Mg-alloyed rock-salt CaO containing 1 Mg in place of Ca per 16 formula units (stress-free, space group Im-3m) was studied in PBEsol (remark: not checked against measurements), where its lowest zone-center optical phonon (32-atom cell, no LO-TO splitting) equals 153 cm-1 and its highest zone-center optical phonon (32-atom cell, no LO-TO splitting) equals 484 cm-1.
Within HSE06 ΔSCF on r2SCAN+rVV10 geometries, a Ti atom (in C6H18N3Ti; bonded to 3 N, and to 2 O of the surface) of the adsorbed product of the step O-H* + Ti(NMe2)4 → O-Ti(NMe2)3* + HNMe2 on hydroxylated (0001) surface of hexagonal La₂O₃ with 10.0 OH groups per nm² (coverage = 0.83/nm2) (remark: not checked against measurements; one of several forms of this termination; the surface is metastable, as it has a lower form; the product may have lower forms; a little less sure, as it converged slowly; less sure for a transition metal in a compound) is found to have a core-level Ti 2p3/2 binding-energy shift (relative to Ti bonded to 4 N in gaseous Ti(NMe2)4) of -0.82 eV.
Within LC-ωPBE-D3(BJ)/SMD//B3LYP-D4, the aqueous hydrolysis of the germanium model compound Ge(OH)₂F-GeH₃ at the Ge-Ge bond (3 additional explicit water molecules, pure water, associative mechanism) (remark: this method missed its lab check; in ωB97M-V/SMD it lies below a neighboring minimum, so is no barrier from that side) is found to have a Gibbs energy of the third transition state relative to the separated reactants (H transfer, 25 °C) of 165.3 kJ/mol.
Sn at the Hf position complexed with a N interstitial in monoclinic HfO₂ (No. 14) (charge +2, spin 1/2, about C1 symmetry, nucleus: Hf with 7 O at 2.02 to 2.26 Å and 1 N at 2.94 Å, 2.94 Å from the atom with the most spin) was studied in DD-PBE0 on HSE06 geometries (remark: the isotropic part lacks core polarization), where its isotropic ¹⁷⁷Hf hyperfine coupling a equals 22.9 MHz and its axial ¹⁷⁷Hf hyperfine coupling b (A∥ = a + 2b) equals 1.50 MHz.
N on O's site next to N on O's site in cubic Y2O3 (Ia-3) (charge +2, spin 1, about C2 symmetry, nucleus: O with 4 Y at 2.17 to 2.36 Å, 4.66 Å from the atom with the most spin, mean of 2 alike) was studied in HSE06, where its principal ¹⁷O hyperfine value (smallest in size) equals -0.67 MHz, its principal ¹⁷O hyperfine value (middle in size) equals -0.73 MHz, its principal ¹⁷O hyperfine value (largest in size) equals -1.89 MHz and its core-polarization part of the isotropic ¹⁷O hyperfine coupling equals 0.30 MHz.
thermal ALD of Rh on Rh(211) from RhCp(CO)2, then O2, then H2 (doses: 10 Pa for 2 s then 100 Pa for 10 s then 100 Pa for 10 s, with 5 s purges) was studied in a mean-field microkinetic model on rev-vdW-DF2 (worse than guessing on published processes) (remark: this model missed its lab check; every site acts as a step edge in the model; the precursor already loosens a ligand as it lands; the model has no sink for the precursor's carbon, so any that stays limits growth; saturation is unsure, as dense layers rebuild the surface; self-limited growth), where its net Rh growth per cycle (200 °C) equals 4.0 atoms/nm², its net Rh growth per cycle (300 °C) equals 3.8 atoms/nm² and its net Rh growth per cycle (400 °C) equals 3.7 atoms/nm².
Within HSE06, La at the Hf position complexed with N at the O position in ordered Hf₀.₅Zr₀.₅O₂ (No. 7) (polar orthorhombic phase, Hf and Zr in alternate (001) planes, charge +1, spin 1/2, on the O site with 2 Hf and 2 Zr at a mean 2.19 Å, about C1 symmetry, nucleus: O with 2 Hf at 2.03 to 2.21 Å and 1 Zr at 2.13 Å, 2.64 Å from the atom with the most spin) (remark: this charge is never the stable one) is found to have a principal ¹⁷O hyperfine value (smallest in size) of -1.38 MHz, a principal ¹⁷O hyperfine value (middle in size) of -1.60 MHz, a principal ¹⁷O hyperfine value (largest in size) of -15.1 MHz and a core-polarization part of the isotropic ¹⁷O hyperfine coupling of 3.53 MHz.
Within transition-state theory on r2SCAN+rVV10, the reaction Zn-O + NH3 → Zn-NH2 + H-O of one molecule with one Zn-O bond in glassy InGaZnO₄ (single representative site, bond length 1.97 Å, nearest neighbors 5 O for the attacked Zn and 1 Zn and 3 In for the leaving O, whose other bonds lie at 92°, 115° and 139° to the breaking bond) (remark: not checked against measurements; a learned potential made the glass; other bonds change too; the search is unsure in glasses with a metal; includes the molecule's move from another atom, where it may react more easily; the attacked bond doesn't fully break; no tunnelling or back reaction) is found to have a log10 of the rate constant in s⁻¹ (once the molecule is beside the bond, 400 °C) of -0.6 and a log10 of the rate constant in s⁻¹ (once the molecule is beside the bond, 900 °C) of 5.3.
Within DD-PBE0 on HSE06 geometries, Ca on Ga's site next to Sn on Ga's site in wurtzite GaN (P63mc) (charge +1, spin 1/2, about C1 symmetry, nucleus: N with 3 Ga at 1.95 to 1.99 Å and 1 Ca at 2.24 Å, with the most spin) is found to have an isotropic ¹⁴N hyperfine coupling a of 25.7 MHz, an axial ¹⁴N hyperfine coupling b (A∥ = a + 2b) of 34.0 MHz, a quadrupole coupling eQVzz/h of ¹⁴N of 3.48 MHz and a net spin on the atom (in its Voronoi cell) of 0.714 electrons.
The reaction Si-C + H2S → Si-SH + H-C of one molecule with one Si-C bond in a-SiOCN (11 at.% H, Si₄₀O₄₀N₁₈C₁₀H₁₄ supercell) (at one 2.03 Å bond picked for a low transition state, with the attacked Si bonded to 1 O, 1 N and 2 C, and the leaving C to 4 Si at angles of 99°, 115° and 116° to the bond, at the transition state) was studied in r2SCAN+rVV10 (remark: the glass is a bond-switching model; the highest of 2 saddles), where its Bader charge of the attacked Si equals 2.86 e, its Bader charge of the leaving C equals -2.34 e, its Bader charge of the molecule's S equals -0.52 e and its Bader charge of the transferred H equals 0.21 e.
Within transition-state theory on r2SCAN+rVV10, the reaction S-S + H2 → S-H + H-S of one molecule with one S-S bond in glassy GeS₂ (at one 2.05 Å bond picked for a low transition state and as typical, with the attacked S bonded to 1 S and 1 Ge, and the leaving S to 1 S and 1 Ge at an angle of 100° to the bond) (remark: not checked against measurements; a learned potential made the glass; other bonds change too; no tunnelling or back reaction) is found to have a log10 of the prefactor in s⁻¹ (including the zero-point term, 25 °C) of 11.8, a log10 of the rate constant in s⁻¹ (once the molecule is beside the bond, 400 °C) of -3.1, a log10 of the prefactor in s⁻¹ (including the zero-point term, 400 °C) of 11.5, a log10 of the rate constant in s⁻¹ (once the molecule is beside the bond, 900 °C) of 2.9 and a log10 of the prefactor in s⁻¹ (including the zero-point term, 900 °C) of 11.3.
the WCl₂(OH)₄²⁻ ion in water solution (six-coordinate octahedral, total spin 1) was studied in B3LYP-D4/C-PCM with 12 explicit outer waters, where its mean bond length from W to Cl equals 2.471 Å, its mean bond length from W to hydroxide equals 2.029 Å, its number of hydrogen bonds donated to the outer waters equals 3 and its number of hydrogen bonds accepted from the outer waters equals 9.
A Si dangling bond (backed by three Si, a centre of the Pb family) near the interface of SiO₂/Si(001) interface (model 2) (1.1 Å into the Si from interface 1, total charge -1, reaction: Si-H → H in one of that atom's back bonds) was studied in HSE06 + transition-state theory with a kT/h prefactor (remark: one path at one site in one model; a carrier stays in the bands, so the reacting atoms have another charge; this method missed its lab check), where its log10 of the zero-point-corrected forward rate per second (at 125 °C) equals -8.3, its log10 of the zero-point-corrected forward rate per second (at 400 °C) equals 0.6, its log10 of the zero-point-corrected reverse rate per second (at 125 °C) equals 10.1 and its log10 of the zero-point-corrected reverse rate per second (at 400 °C) equals 11.5.
Within r2SCAN+rVV10, the reaction Na-O + HF → Na-F + H-O of one molecule with one Na-O bond in glassy Na₂Si₂O₅ (one 2.2 Å target bond screened for a low TS and a low product, attacked Na coordinated by 3 O, leaving O coordinated by 1 Si and 2 Na at 87° and 145° to the bond) (remark: a learned potential made the glass; other bonds change too; the molecule falls apart with no barrier) is found to have a zero-point correction to the reaction energy (from the free gas and the empty glass) of 0.07 eV.
a bilayer of α-In2Se3-type In2S3 (fourfold side down) on α-In2Se3-type In2S3 (fourfold side up) sliding from AcBbA BaAcB to AcBbA CbBaC stacking (stacking written from the bottom layer up, anion sites capitalized) was studied in optB86b-vdW (remark: not checked against measurements; a layer's own planes slip at some shifts, so it may keep its form only by symmetry; this method probably binds layers somewhat too strongly), where its interlayer binding energy (in AcBbA CbBaC stacking) equals 19.02 meV/Å².
Within rev-vdW-DF2, the reaction Ti(CH3)Cl3* → Ti(CH2)Cl3* + H* on Al-terminated γ-TiAl(110) precovered with 8.8 Cl per nm² (cell cross-section 1.37 nm^2) (remark: this method missed its lab check on clean surfaces' barriers; the layer has a lower arrangement that the search missed; the surface itself rearranges; counts from the reactant's rearranged layer; the search may have missed a lower arrangement of the layer; may include a further rebuilding of the surface; the layer is metastable) is found to have an energy of the transition state relative to the gas-phase reactant of 0.87 eV.
the splitting of surface-bound CH₃CH₂I into surface-bound CH₃CHI and H on the molybdenum (110) surface already carrying 2.3 cyclopentadienyl ligands per square nanometer (cell cross-section 1.75 nm^2) was studied in harmonic transition-state theory on rev-vdW-DF2 (remark: this method missed its lab check on clean surfaces' barriers; only an estimate, as no saddle converged; may be too fast, as any rise to the separated fragments isn't counted; a reactant or product has no intact minimum; further bonds break past the saddle), where its log10 of the forward rate constant in s⁻¹ (200 °C) equals 10.4, its log10 of the forward rate constant in s⁻¹ (300 °C) equals 10.7 and its log10 of the forward rate constant in s⁻¹ (400 °C) equals 10.9.
the gas-phase dissociative electron attachment e⁻ + SiF3(hmds) → SiF3 + hmds⁻ (hmds: bis(trimethylsilyl)amido) was studied in r2SCAN-D4//ωB97X-D3(BJ) (remark: not checked against measurements), where its thermochemical threshold energy at 0 K equals 2.58 eV.
Within r2SCAN-D4/SMD//B3LYP-D4, the aqueous cleavage of the Si-As bond of SiF3-AsH2 (a cluster model of arsenic-doped silicon) by water (3 further explicit waters, in pure water, associative path) (remark: this method missed its lab check; in ωB97M-V/SMD it lies below a neighboring minimum, so is no barrier from that side) is found to have a Gibbs energy of the first transition state relative to the separated reactants (Si-O forms, 25 °C) of 26.3 kJ/mol and a Gibbs energy of the second transition state relative to the separated reactants (H transfer, 25 °C) of 5.8 kJ/mol.
Within r2SCAN on HSE06 geometries, Bi at the Al position in sapphire (Al₂O₃) (charge -1, spin 1/2, about C3 symmetry, nucleus: Al with 6 O at 1.80 to 1.99 Å, 3.92 Å from the atom with the most spin, mean of 3 alike) (remark: the isotropic part lacks core polarization) is found to have an isotropic ²⁷Al hyperfine coupling a of 4.27 MHz and an axial ²⁷Al hyperfine coupling b (A∥ = a + 2b) of 0.51 MHz.
Interstitial Mn in alpha-AlF3 (R-3c) was studied in r2SCAN with HSE06 band edges (remark: a lower state may be missing; less sure for a partly filled d or f shell; an unsure finite-size correction; the carriers may be the host's own; a charge may not be stable; the host's gap may be too narrow; the guest may have taken a host atom's site), where its transition level above valence band (+4/+3) equals 0.56 eV, its transition level below conduction band (+4/+3) equals 9.96 eV, its transition level above valence band (+3/+2) equals 0.75 eV and its transition level below conduction band (+3/+2) equals 9.76 eV.
Within DD-PBE0 on HSE06 geometries, Al at the Sn position complexed with Ga at the Sn position in tetragonal rutile SnO₂ (charge -1, spin 1/2, about Cs symmetry, nucleus: Sn with 6 O at 2.04 to 2.19 Å, 2.19 Å from the atom with the most spin) is found to have a net spin on the atom (in its Voronoi cell) of -0.006 electrons.
Within HSE06, W at the Si position in 3C-SiC (No. 216) (3C polytype, charge +1, spin 1/2, about D2d symmetry, nucleus: C with 3 Si at 1.89 to 1.91 Å and 1 W at 1.99 Å, 1.99 Å from the atom with the most spin, mean of 4 alike) is found to have a principal ¹³C hyperfine value (smallest in size) of -11.8 MHz, a principal ¹³C hyperfine value (middle in size) of -15.2 MHz, a principal ¹³C hyperfine value (largest in size) of -17.7 MHz and a core-polarization part of the isotropic ¹³C hyperfine coupling of 1.34 MHz.
An O atom (bonded to 3 Ga; 2.90 Å from the defect) at an O vacancy (charge +2; the missing O was bonded to 1 Ga and 2 Zn; nearest metals Zn at 2.5 Å, Zn at 2.5 Å, Ga at 2.8 Å, Ga at 3.1 Å and Ga at 3.4 Å) in gallium zinc oxide (amorphous, 1 Ga per 1 Zn) was studied in HSE06 on r2SCAN geometries (remark: such values missed their lab check; a learned potential made the glass; includes a lasting rearrangement of the glass), where its quadrupole coupling C_Q of ¹⁷O equals 5.29 MHz.